{"formula": "In3PAsSb(010) slab", "sg": "No. 44", "case": "8.7 Å thick film", "xc": "PBEsol+D3(BJ)", "remark": "doubtful: it includes the strain energy of another functional's geometry", "surface energy [J/m²]": 0.77}
{"formula": "wurtzite CdTe", "sg": "P63mc", "case": "(10-10) surface, 12.1 Å film", "xc": "DFT-PBE", "surface energy [J/m²]": 0.18}
{"formula": "NaIn", "sg": "Pm-3m", "case": "(110) surface, 10.7 Å film", "xc": "DFT-PBE", "surface energy [J/m²]": 0.19}
{"formula": "fluorite-type titanium hydride(110) slab", "case": "13.9 Å thick film", "xc": "MACE-MPA-0 (machine-learned potential)", "surface energy [J/m²]": 1.76}
{"formula": "LaIn3", "sg": "Pm-3m", "case": "(111) surface, 10.8 Å film", "xc": "DFT-PBEsol", "surface energy [J/m²]": 0.84}
{"formula": "CeIr2P2(100) slab", "sg": "No. 129", "case": "8.2 Å thick film", "xc": "DFT-PBEsol", "surface energy [J/m²]": 1.52}
{"formula": "alpha-Bi2Pd(010) slab", "case": "8.5 Å thick film", "xc": "SevenNet-l3i5 (machine-learned potential)", "surface energy [J/m²]": 0.48}
{"formula": "B2 nickel monoaluminide(110) slab", "sg": "No. 221", "case": "6.1 Å thick film", "xc": "DFT-PBEsol", "remark": "doubtful: it includes the strain energy of another functional's geometry", "surface energy [J/m²]": 1.85}